At the r2SCAN level, the (01-11) surface of Pd2CdIn2 in P-3m1 (remark: on (01−11), S next to In and Pd, H to Pd) shows an energy of H2S's fragments side by side in r2SCAN of -0.91 eV.